Task: estimate the rev-vdW-DF2 result for Te on Se's site beside a vacancy of Se in the same plane in free-standing monolayer 2H-WSe2 (remark: such values missed their lab check).
Answer: (0/-1) level relative to the valence band maximum 1.47 eV, (0/-1) level's depth below the conduction band minimum 0.13 eV and (0/-1) transition level referenced to vacuum -3.85 eV

Q: What does harmonic transition-state theory on rev-vdW-DF2 give for the AlH2* → AlH* + H* step on a η2-CuAl(001) slab with Al/Cu termination, Miller indices referred to axes b < c < a (remark: this method missed its lab check on barriers)?
A: The decadic logarithm of the forward rate coefficient in s⁻¹ at 200 °C is 8.0, the decadic logarithm of the forward rate coefficient in s⁻¹ at 300 °C is 8.9, the decadic logarithm of the forward rate coefficient in s⁻¹ at 400 °C is 9.6 and the log10 of the reverse rate constant in s⁻¹ at 300 °C, per site at unit coverages is 9.0.

Task: estimate the r²SCAN + T-matrix and Boltzmann transport result for Ag on Si's site in 4H-SiC in P63mc (4H polytype, hexagonal (h) Si site, charge -1, 2 unpaired electrons, no free-carrier scattering, 1e20 defects/cm³, averaged over directions) (remark: this method missed its lab check on dopants that give free carriers; leaves out scattering by the defect's spin or reorientation; may not be converged in the phonon mesh; rough, as its electronic state depends on the k-points; the force constants are rough; sensitive to a small gap between the defect's levels).
Answer: LTC at 300 K with the defect modelled solely by its mass difference ΔM 178 W m⁻¹ K⁻¹

Task: estimate the r²SCAN+rVV10 result for a substrate-free Hf0.5Zr0.5O2 film 8 cation layers thick, cut parallel to the (011) plane of the monoclinic P21/c crystal (Hf/Zr in alternate layers, double-sided adsorption, 1 HCl per side, cell area 38 Å²) (remark: not checked against measurements; sensitive to the arrangement of H).
Answer: mean cation Bader charge Q_B in cation layer 1 from the higher-vacuum-level side 2.63 e, mean cation Bader charge Q_B in cation layer 2 from the higher-vacuum-level side 2.66 e, mean cation Bader charge Q_B in cation layer 3 from the higher-vacuum-level side 2.66 e, mean cation Bader charge Q_B in cation layer 4 from the higher-vacuum-level side 2.66 e, mean cation Bader charge Q_B in cation layer 5 from the higher-vacuum-level side 2.66 e and mean cation Bader charge Q_B in cation layer 6 from the higher-vacuum-level side 2.66 e

Q: What does PW6B95-D3(BJ)//ωB97X-D3(BJ) give for the gas-phase protolysis Mo(N(CH3)2)4 + HCOOH → Mo(N(CH3)2)3(HCOO) + HN(CH3)2 (remark: the same calculation in ωB97M-V missed its lab check on transition metals' reaction enthalpies)?
A: The enthalpy change of the reaction at 298 K is -54.8 kJ mol⁻¹.

Task: estimate the DD-r²SCAN result for Na on Ca's site next to Na on Ca's site in CaF2 in Fm-3m (in its lowest form at each charge) (remark: the spin is unsure; the supercell may bias an open shell's anisotropy; not checked against measurements).
Answer: lowest eigenvalue of the elastic dipole tensor in charge state +1, with the Fermi level at the VBM (positive for lattice expansion) -4.1 eV, second-largest principal value of the elastic dipole tensor P_ij at q = +1 with the Fermi level at the valence band edge (positive sign for expansion) 6.2 eV and P_1 in the +1 charge state for E_F = E_v (elastic dipole principal values ordered P_1 ≥ P_2 ≥ P_3, positive for dilatation of the crystal) 8.9 eV

Q: What does harmonic transition-state theory on RPBE//rev-vdW-DF2 give for the reaction Ti(CH3)2Cp2* + H* → Ti(CH3)Cp2* + CH4* on Si/Ti-terminated C54-TiSi2(131) (axes a < b < c) (remark: only an estimate, as no saddle converged)?
A: The log10(k_f/s⁻¹) at 200 °C, per site at unit coverages is 8.8, the log10(k_f/s⁻¹) at 300 °C, per site at unit coverages is 9.8 and the log10(k_f/s⁻¹) at 400 °C, per site at unit coverages is 10.5.

Task: estimate the PW6B95-D3(BJ)//ωB97X-D3(BJ) result for the reactant adduct in the vapor-phase protolysis step In(CH3O)2(CH3) + CH3OH → In(CH3O)3 + CH4 (multiplicity = 1) (remark: not checked against measurements).
Answer: enthalpy change from the free reactants at 298 K -67.0 kJ mol⁻¹